According to r²SCAN, HgLiNaSiSe₄ (I4̄) has a heat of formation of -0.79 eV/atom.
According to PBEsol+D3(BJ), Sn3S2Se4 (Cm) (remark: doubtful: it includes the strain energy of another functional's geometry) has a heat of formation of -0.42 eV/atom.
According to PET-OMat-S (machine-learned potential), NaCN (Cc) has a heat of formation of -0.27 eV/atom. Experimentally, NaCN (Fm-3m) has a formation enthalpy of -87.5 kJ/mol, or -0.302 eV/atom (298 K).
At the LDA level, Ga3AlP2N2 (Pm) (remark: doubtful: it includes the strain energy of another functional's geometry) shows a heat of formation of -0.58 eV/atom.
At the PET-OMAD-S (machine-learned potential) level, calcium zinc germanide (CaZnGe₂) (R3̄m) shows a heat of formation of -0.26 eV/atom.
According to r²SCAN, Mg₃RhCu₂ intermetallic (P3̄m1) has a heat of formation of -0.22 eV/atom.
According to r2SCAN+rVV10, LaNi₂Ga intermetallic (P6₃/mmc) has a heat of formation of -0.50 eV/atom.
According to WC, Nb₂IrRh intermetallic (P4/mmm) has a heat of formation of -0.49 eV/atom.
At the r2SCAN+D3(BJ)-ATM level, magnesium tantalum oxide (Mg₄Ta₂O₉) (P6₃/m) shows a heat of formation of -3.05 eV/atom.
According to WC, GaAl4N5 (I4/m) (remark: doubtful: it includes the strain energy of another functional's geometry) has a heat of formation of -1.29 eV/atom.
According to r2SCAN+D3(BJ), CaCs₂I₃Cl (Immm) has a heat of formation of -2.20 eV/atom.
At the PBEsol level, lithium barium silver antimonide (LiBa₂AgSb₂) (P6̄m2) shows a heat of formation of -0.88 eV/atom.
According to MACE-MPA-0 (machine-learned potential), yttrium osmium silver carbide (Y₂OsAgC) (P4/mmm) has a heat of formation of -0.41 eV/atom.
According to PBEsol, Hf2CoN (Cmcm) has a heat of formation of -1.02 eV/atom.
According to rev-vdW-DF2, platinum tin selenide (PtSnSe) (Pca2₁) has a heat of formation of -0.51 eV/atom.
According to PBEsol, KGaTe2 (I-42d) has a heat of formation of -0.63 eV/atom.
At the HSE06 level, francium gold chloride (Fr₂AuCl₅) (P4/mmm) (remark: doubtful: it relaxed to a cell whose proportions differ from the given one's by over 8%) shows a heat of formation of -1.22 eV/atom.
According to PET-OMAD-S (machine-learned potential), copper telluride (Cu₃Te₂) (P3̄m1) has a heat of formation of 0.08 eV/atom.
According to r²SCAN, LaSi2 (P63mc) has a heat of formation of -0.52 eV/atom. In the lab, LaSi2 (I41/amd) shows a formation enthalpy of -183 kJ/mol (298 K).
At the PET-OMat-S (machine-learned potential) level, Mg₂Zn₃ intermetallic (R3̄m) shows a heat of formation of 0.00 eV/atom.
At the PBEsol level, Be₄Li₂NaKSbP₃ (Cm) shows a heat of formation of -0.39 eV/atom.
According to r²SCAN, chalcopyrite Ga₂AsP has a heat of formation of -0.49 eV/atom.
At the HSE06 level, Na₂HgBi intermetallic (Cmcm) shows a heat of formation of -0.29 eV/atom.
At the rMS-RPBEl level, Y₄Ru₃In intermetallic (P4/mmm) (remark: doubtful: it includes the strain energy of another functional's geometry) shows a heat of formation of -0.30 eV/atom.
At the HSE06 level, Ni₂CuIn intermetallic (I4/mmm) (remark: doubtful: it includes the strain energy of another functional's geometry) shows a heat of formation of -0.10 eV/atom.
According to MS0, Al₃P₂As (Imm2) has a heat of formation of -0.75 eV/atom.
According to PET-OMat-S (machine-learned potential), Au₂AgSn intermetallic (P4/mmm) has a heat of formation of -0.10 eV/atom.
At the PBEsol level, Be2Cd3SSe4 (Imm2) shows a heat of formation of -0.63 eV/atom.
According to SevenNet-l3i5 (machine-learned potential), Ba₃GeO₅ (P4̄3m) has a heat of formation of -2.45 eV/atom.
At the MS-B86bl level, In₇NP₆ (R3m) (remark: doubtful: it includes the strain energy of another functional's geometry) shows a heat of formation of -0.07 eV/atom.
At the AM05 level, SnGeSi (Imm2) (remark: doubtful: it includes the strain energy of another functional's geometry) shows a heat of formation of 0.09 eV/atom.
According to r²SCAN, AlGaSTeSe (P1) has a heat of formation of -0.77 eV/atom.